First-principles data

an N dangling bond (backed by three Ga) near the interface of SiO2 on the polar faces of GaN, 0.9 Å into the GaN from interface 2, the N face, (000-1), of GaN against SiO2, total charge 0, reaction: N• + H2 → N-H + H by LC-ωPBE (remark: one path at one site in one model; a higher saddle may be missing; not checked against measurements) => apparent reaction barrier measured from the isolated neutral dangling bond and gaseous H2 1.16 eV